First-principles data

| Compound | Space group | Functional | K<sub>0</sub> [GPa] |
|---|---|---|---|
| tetragonal Hf1 In5 Rh1 | P4/mmm | MACE-MPA-0 (machine-learned potential) | 80 |